DFT results

Formula	Symmetry	System	Functional	Remark	Result
indium aluminum antimonide InAl3Sb4	Amm2	neutral antimony on the aluminum site (site 2 of 2), 32-atom cell, from the pure elements	WC	doubtful: it includes the strain energy of another functional's geometry	ΔEf 1.70 eV
B2 RbI	-	sulfur-for-iodine substitution, 1 in 16	DFT (PBEsol)	doubtful: it includes the strain energy of another functional's geometry	substitutional energy 2.92 eV
magnesium tantalum oxide MgTa2O6	Pmn21	nitrogen-for-oxygen substitution (site 4 of 4), 1 in 24	SevenNet-l3i5 (machine-learned potential)	-	substitutional energy 4.92 eV
niobium tungsten sulfide NbWS4	Pmma	-	SevenNet-0 (machine-learned potential)	doubtful: it includes the strain energy of another functional's geometry	formation energy -0.91 eV/atom
Cu3Sn intermetallic	P63/mmc	(0001)-oriented surface, 6.5 Å film	PBE+D3	doubtful: it includes the strain energy of another functional's geometry	surface energy 1.46 J/m²
iron nickel boride FeNi3B4	Amm2	(010)-oriented surface, 7.1 Å film	r2SCAN meta-GGA	-	calculated energy gap 0.00 eV
tantalum niobium carbide Ta2NbC3	P-6m2	-	r2SCAN meta-GGA	-	a-axis lattice constant 3.711 Å; lattice constant c 13.21 Å
ZrRuO4	Cmmm	-	DFT-LDA	-	largest atomic spin magnetic moment 0.977 μB